First-principles data

Mg$_{6}$Al$_{2}$N (magnesium aluminum nitride) (Fm$\bar{3}$m, #225)
functional: GGA-PBEsol
density of states within about 0.2 eV of the Fermi level: 0.443 states/eV per atom

YFI$_{2}$ (P6$_{3}$/mmc, #194), (11$\bar{2}$0)-plane biaxial strain: +3%, cell clamped out of plane
functional: HSE06+D3
mean distance to the nearest neighbour: 2.771 Å
shortest distance from F to its first shell of neighbours: 2.354 Å
longest distance from F to its first shell of neighbours: 2.454 Å

Ba2Ta2O7 (Imma)
functional: r²SCAN
energy of formation: -3.3 eV/atom

MgBe$_{2}$ZnS$_{4}$ (magnesium beryllium zinc sulfide) (P$\bar{4}$2m, #111)
functional: GGA-PBEsol
energy of formation: -1.1 eV/atom

PtRhAl2 (Fm-3m)
functional: GGA-PBEsol
density of states within about 0.2 eV of the Fermi level: 0.635 states/eV per atom
mean Fermi velocity: 4.873 10⁵ m/s

ZrAl3-type Pd3In (I4/mmm), -2% biaxial strain in the (100) plane
functional: PET-MAD-S 1.6 (machine-learned potential)
lowest optical phonon at the zone centre (negative if imaginary): 91.59 cm⁻¹

Sc$_{2}$YN$_{3}$ (scandium yttrium nitride) (P$\bar{3}$m1, #164)
functional: PET-OMAD-S (machine-learned potential)
remark: without LO-TO splitting
top optical phonon: 633 cm-1

intermetallic BaAl$_{2}$Cd$_{2}$ (I4/mmm, #139)
functional: rev-vdW-DF2
lowest optical phonon at the zone centre (negative if imaginary): 35.93 cm⁻¹

AgScSe$_{2}$ (silver scandium selenide) (R$\bar{3}$m, #166)
functional: optB88-vdW
volume: 27 Å³/atom

intermetallic MgZrIrIn (F$\bar{4}$3m, #216), +1.5% [110] uniaxial strain
functional: r²SCAN
calculated band gap: 0.8 eV

SrBi$_{2}$ZrO$_{6}$ (strontium bismuth zirconium oxide) (R3, #146)
functional: r²SCAN
mean electron mass: 1.05 m_e

MnAuNi (I4mm)
functional: r²SCAN
remark: not the ground state
volume: 14 Å³/atom

MnSi$_{4}$ (manganese silicide) (Im$\bar{3}$m, #229)
functional: OFR2
volume: 15 Å³/atom

α-hafnium
functional: r²SCAN
remark: without LO-TO splitting
top optical phonon: 94 cm-1

In4GaP3As2 (R3m), +3% uniaxial strain along [11-20]
functional: MACE-MPA-0 (machine-learned potential)
volume: 27 Å³/atom

Hf$_{2}$Ti$_{2}$SSe$_{7}$ (P3m1, #156), (0001)-plane biaxial strain: +2%
functional: r²SCAN+D3(BJ)
volume: 24 Å³/atom